DFT results

At the r²SCAN on r²SCAN+rVV10 geometries level, an F atom (bonded to Ti of the surface) of reacted SiMe3F (split into C3H9Si (on Si and Ti) and F (on Ti)) on bare (001) surface of C54-TiSi2 (surface concentration Γ = 0.64 nm⁻²) (remark: the thin slab distorts; the surface is metastable, as it has a lower form; other products may be lower) shows a Bader charge of F (ground state) of -0.69 e, a Bader charge of F (with the core hole, counting its charge) of -0.01 e and an adsorbate's gain of Bader electrons with the core hole (which overstates the charge transfer) of 0.38. At the r²SCAN+rVV10 level, one H atom on freestanding graphene with a di-vacancy (remark: a trap on the path costs more to leave; only between two bound sites, not for getting free; leaving the opening costs more) shows a zero-point correction to the barrier to pass through the sheet from where it lands of -0.05 eV. According to HSE, Te_O in ZnO (most stable configuration of each charge state) (remark: not checked against measurements) has a lowest principal value of the elastic dipole (positive if it expands the crystal) (charge +1, Fermi level at the valence band top) of 16.4 eV, a middle principal value of the elastic dipole (positive if it expands the crystal) (charge +1, Fermi level at the valence band top) of 22.5 eV and a highest principal value of the elastic dipole (positive if it expands the crystal) (charge +1, Fermi level at the valence band top) of 22.5 eV. According to RPBE, W diffusion along the Σ13 (31-40)[0001] symmetric tilt grain boundary in hcp Ru (remark: the same calculation in r2SCAN missed its lab check) has a migration barrier of the pair of substitutional W and a vacancy on Ru sites (along [0001]) of 1.50 eV, a migration barrier of the pair of substitutional W and a vacancy on Ru sites (along [5-720]) of 1.57 eV and a migration barrier of the W interstitial or interstitialcy (along [0001]) of 0.78 eV.